First-principles data

r²SCAN predicts that In4Zn2Sc3 (C2/m, no. 12) has a colour parameter L* of 76, an a* coordinate in CIELAB color space of 2, a b* of 2 and a C* value in CIELAB color space of 2.
r²SCAN gives Co2SiP (P21/c, no. 14) a colour parameter L* of 76, an a* coordinate in CIELAB color space of 0.00, a b* of 7 and a C* value in CIELAB color space of 7.
r²SCAN predicts that RhNiMg2Sb2 (Ibam, no. 72) has a colour parameter L* of 63, an a* coordinate in CIELAB color space of 2, a b* of -3 and a C* value in CIELAB color space of 4.
r²SCAN predicts that Sc3CaS4 (Cmmm, no. 65) has a colour parameter L* of 69, an a* coordinate in CIELAB color space of 15, a b* of 74 and a C* value in CIELAB color space of 75.
r²SCAN predicts that La3GaO (P4/mmm) has a colour parameter L* of 83, an a* coordinate in CIELAB color space of 1, a b* of 3 and a C* value in CIELAB color space of 3.
r²SCAN predicts that InZn2Mg4 (R-3m, no. 166) has a colour parameter L* of 93, an a* coordinate in CIELAB color space of -1, a b* of 2 and a C* value in CIELAB color space of 3.
r²SCAN+rVV10 gives BiSc3Sb2 (C2/c, no. 15) a colour parameter L* of 73, an a* coordinate in CIELAB color space of 1, a b* of -1 and a C* value in CIELAB color space of 1.
r²SCAN gives Pt5CuSi (P4/mmm) a colour parameter L* of 83, an a* coordinate in CIELAB color space of -1, a b* of 5 and a C* value in CIELAB color space of 5.
r²SCAN+rVV10 gives IrTa2S6 (C2/m, no. 12) a colour parameter L* of 64, an a* coordinate in CIELAB color space of -2, a b* of 1 and a C* value in CIELAB color space of 3.
r²SCAN gives Au3Pt2Sr (P6/mmm, no. 191) a colour parameter L* of 77, an a* coordinate in CIELAB color space of 0.00, a b* of 2 and a C* value in CIELAB color space of 2.
r²SCAN gives Pt4PdTa (C2/m, no. 12) a colour parameter L* of 81, an a* coordinate in CIELAB color space of 2, a b* of -1 and a C* value in CIELAB color space of 2.
r²SCAN+rVV10 gives Sc4SbTe3 (I4/mmm) a colour parameter L* of 58, an a* coordinate in CIELAB color space of 1, a b* of -6 and a C* value in CIELAB color space of 6.